Ti4IrAu (P4/mmm); r²SCAN; density of states within about 0.2 eV of the Fermi level 0.452 states/eV per atom; Drude plasma energy (mean over directions) 3.368 eV; Drude plasma energy (in the basal plane) 3.763 eV; Drude plasma energy (along c) 2.389 eV; resistivity times mean free path, ρλ (mean over directions) 17.21 10⁻¹⁶ Ω m²; resistivity times mean free path, ρλ (in the basal plane) 13.96 10⁻¹⁶ Ω m²
Ta3Mg (P4/mmm); GAM; density of states within about 0.2 eV of the Fermi level 0.764 states/eV per atom; mean Fermi velocity 3.674 10⁵ m/s; shear modulus (Hill average) 81.44 GPa; Young's modulus (Hill average) 204.9 GPa; elastic constant C11 223.2 GPa; elastic constant C12 129.7 GPa
titanium cobalt germanide TiCoGe (P-62m); GGA-PBEsol (remark: doubtful: the average over energy may be far from the value at the Fermi level itself, and can even change the other way); density of states within about 0.2 eV of the Fermi level 0.814 states/eV per atom
ScAlGa intermetallic (Cmcm), with the lattice vectors of ScAlSi; r²SCAN-L; density of states within about 0.2 eV of the Fermi level 0.492 states/eV per atom
RhCu2Ga intermetallic (P4/mmm), uniaxially strained by +3% along [110], zero transverse strain; r²SCAN; density of states within about 0.2 eV of the Fermi level 0.228 states/eV per atom; mean Fermi velocity 6.703 10⁵ m/s; energy relative to the unstrained cell 10.59 meV/atom; uniaxial stress, positive in tension 8.407 GPa
LaCoSi (I41md); rev-vdW-DF2; density of states within about 0.2 eV of the Fermi level 0.867 states/eV per atom
Zr2WS3Se3 (P3m1); GFN1-xTB (tight binding) (remark: doubtful: it relaxed to a cell whose proportions differ from the given one's by over 8%); density of states within about 0.2 eV of the Fermi level 0.311 states/eV per atom
indium yttrium silicide In2YSi2 (I4/mmm); LDA (VWN); density of states within about 0.2 eV of the Fermi level 0.556 states/eV per atom
Ru2AgGa4 intermetallic (I4/mmm); LDA; density of states within about 0.2 eV of the Fermi level 0.464 states/eV per atom
LaCuAl6 intermetallic (P4/mmm); vdW-DF-cx; density of states within about 0.2 eV of the Fermi level 0.266 states/eV per atom
HfZrCu2 intermetallic (P4mm); LAK; density of states within about 0.2 eV of the Fermi level 0.550 states/eV per atom; mean Fermi velocity 4.473 10⁵ m/s
titanium cobalt phosphide Ti2CoP (Amm2); SCAN+rVV10; density of states within about 0.2 eV of the Fermi level 1.097 states/eV per atom; mean Fermi velocity 2.087 10⁵ m/s
Hf2CrAuC (P4/mmm), at 4 GPa; HSE12s; density of states within about 0.2 eV of the Fermi level 0.400 states/eV per atom
copper aluminum silicide CuAl4Si (R-3m), with the lattice vectors of PtAl4Si; rMS-RPBEl; density of states within about 0.2 eV of the Fermi level 0.319 states/eV per atom
vanadium tungsten molybdenum silicide VWMoSi6 (Fmm2); GGA-PBEsol; density of states within about 0.2 eV of the Fermi level 0.331 states/eV per atom; shear modulus (Hill average) 168.7 GPa; Young's modulus (Hill average) 400.0 GPa; Poisson's ratio (Hill average) 0.185; longitudinal speed of sound in a polycrystal 7.875 km/s; transverse speed of sound in a polycrystal 4.894 km/s
niobium carbide Nb3C (Immm); SCAN+rVV10; density of states within about 0.2 eV of the Fermi level 0.633 states/eV per atom; mean Fermi velocity 3.595 10⁵ m/s